[r2SCAN+rVV10] Si(110) surface with each topmost Si atom bonded to one H atom, etch step (*Si)(*SiH)2SiF + H2O2(g) → (*Si)(*SiH)SiF(OH) + *SiH(OH) (H2O2 breaking the Si-Si chain bond), 1.25 nm² cell: zero-point vibrational energy (ZPVE) correction to the pre-reaction adsorption energy = 0.05 eV, ΔE_ZPE for forming the product from the separated reactants = 0.08 eV
[r2SCAN+rVV10] fluorinated monoclinic ZrO2(001), with 7.5 bridging F per nm², etch step HCl(g) → Cl (on 1 Zr) + H (on 1 O) (HCl splitting its H-Cl bond, starting over Zr and O), 1.07 nm² cell: zero-point vibrational energy (ZPVE) correction to the pre-reaction adsorption energy = 0.05 eV, ΔE_ZPE for forming the product from the separated reactants = 0.14 eV